Formula	Space group	Functional	Mean interatomic distance between tellurium and its 5 nearest neighbouring atoms [Å]
Te2PtS6	C2/m	HSE06+D3	2.572